Computed values

crystal & symmetry & case & method & remark & result \\
\hline
Cu3SbTe4 & Pmn21, orthorhombic & - & BEEF-vdW & - & density of states within about 0.4 eV of the Fermi level 0.422 states/eV per atom \\
Ir3Ni & - & (100)-oriented film, ~8 Å thick & DFT (PBEsol) & - & work function 5.5 eV \\
Ti2VSn & P4/mmm, tetragonal & (110)-oriented surface, 9.3 Å slab & HSE03 & doubtful: it includes the strain energy of another functional's geometry & surface energy 1.8 J/m² \\
MgRuGa2 & P21/c & (010) surface, 11.1 Å film & r2SCAN meta-GGA & - & density of states within about 0.2 eV of the Fermi level 0.532 states/eV per atom \\
ordered Hf0.25Ti0.75TaSi & Amm2, orthorhombic & - & MACE-MPA-0 (machine-learned potential) & - & transverse speed of sound in a polycrystal 3.116 km/s; elastic Debye temperature 407.9 K \\
TiPtNiZn & I-4m2, tetragonal & - & rMS-RPBEl & doubtful: the average over energy may be far from the value at the Fermi level itself, and can even change the other way & density of states within about 0.2 eV of the Fermi level 0.404 states/eV per atom \\
ordered Cd0.8Hg0.2Se0.4Te0.6 & R3m, rhombohedral & - & HSE06 hybrid DFT & - & volume 33 Å³ per atom \\
CaMgYZn & P4mm, tetragonal & (110)-oriented surface, 12.6 Å slab & r2SCAN+SOC & doubtful: it includes the strain energy of another functional's geometry & surface energy 0.9 J/m² \\
Ba2ScBiO2Te3 & Cm, monoclinic & - & r2SCAN meta-GGA & - & hole mass (harmonic mean over directions) 0.669 m_e; energy of mixing from Ba2Bi2O2Te3 and Ba2Sc2O2Te3 in the C2/m structure 9.583 meV/atom \\
Ba4Au3 & - & (10-11)-oriented film, ~9 Å thick & BLYP & - & work function 0.5 eV \\
ordered In0.8Ga0.2As0.6Sb0.4 & Cm, monoclinic & (010)-oriented surface, 4.4 Å slab & r2SCAN meta-GGA & - & surface energy 0.4 J/m² \\
GaSeTe & P1 & - & DFT (PBEsol) & - & hole mass (harmonic mean over directions) 0.232 m_e \\